Computed values

When decohesion at a (0001) layer of calcium atoms substituting for ruthenium in hexagonal elemental ruthenium (Ru) [P6_3/mmc, #194] (Ca areal density 3.95 nm⁻², i.e. 1 per 4 in-plane primitive cells, uncharged cell, interlayer spacing 2.13 Å at the cut) is calculated with r2SCAN+rVV10 on r2SCAN geometries (remark: not checked against measurements), the change in unrelaxed cleavage energy per Ca atom with respect to the pristine crystal is -1.64 eV, the rigid-block cohesive strength estimated at the separation of maximum traction in r2SCAN is 33.9 GPa and the relative shift of the maximum traction from the pure-crystal value, estimated at the opening of maximum traction in r2SCAN is -19.3 %.
When decohesion at a (111) layer of calcium atoms substituting for aluminum in cubic aluminium (Al) [Fm-3m, #225] (Ca areal density 3.63 nm⁻², i.e. 1 per 4 in-plane primitive cells, uncharged cell, interlayer spacing 2.30 Å at the cut) is calculated with r2SCAN (remark: not checked against measurements), the change in unrelaxed cleavage energy per Ca atom with respect to the pristine crystal is -0.37 eV, the ideal cleavage strength (rigid separation) is 11.6 GPa and the relative shift of the maximum traction from the pure-crystal value is -15.0 %.